DFT results

Compound	Space group	System	Theory	Remark	Result
Hf3CN2	P2/m, monoclinic	-	LAK	-	density of states within about 0.4 eV of the Fermi energy 0.234 states/eV per atom
NbSnS4	P-3m1	Br substituting for S (next to 3 Nb), 1 in 16	GGA-PBEsol	-	density of states within about 0.4 eV of the Fermi energy 0.316 states/eV per atom
CoNiGeSi	Pmn21	neutral Si-on-Ni antisite, 32-atom cell	GGA-PBEsol	-	density of states within about 0.4 eV of the Fermi energy 0.362 states/eV per atom
WCoSi	Pnma	-	PW91	-	density of states within about 0.4 eV of the Fermi energy 0.693 states/eV per atom
Ge3C	P-6m2, hexagonal	neutral missing C atom, cell size N_atoms = 32	GGA-PBE	-	density of states within about 0.4 eV of the Fermi energy 0.180 states/eV per atom
CoAgAl2	P4/mmm	neutral Co vacancy, 32-atom cell	GGA-PBEsol	-	density of states within about 0.4 eV of the Fermi energy 0.364 states/eV per atom; spin polarisation in the vicinity of the Fermi level 1.80 %; total magnetization of the cell 1.625 Bohr magnetons; maximum local spin moment 0.470 Bohr magnetons
AgFeGa4Se8	P1, triclinic	Bi incorporated on the Se sublattice (site 2 of 4), 1 out of 16	GGA-PBE	-	density of states within about 0.4 eV of the Fermi energy 0.317 states/eV per atom; spin polarisation in the vicinity of the Fermi level -28.64 %; total magnetization of the cell 8.628 Bohr magnetons; maximum local spin moment 3.250 Bohr magnetons
Ta3NbS8	-	Cl substituting for S (next to 1 Nb and 2 Ta) in a sheet, 1 in 24	r2SCAN meta-GGA	doubtful	density of states within about 0.4 eV of the Fermi energy 0.501 states/eV per atom